{"compound": "cesium calcium telluride (Cs2CaTe2)", "space_group": "Ibam", "method": "DFT-r2SCAN", "ΔE_f [eV/atom]": -1.5}